reaction Ir(C2H4)(acac)* → Ir(acac)* + C2H4* on Ir(211), acac: acetylacetonate
functional: rev-vdW-DF2
remark: DFT didn't follow the whole path
transition-state Ir–C bond length for the bond being broken: 2.34 Å
magnitude of the imaginary vibrational wavenumber at the saddle point, slab kept rigid: 152 cm-1
net Bader charge of the adsorbate at the transition state: -0.44 e
zero-point energy contribution to the forward activation barrier: -0.05 eV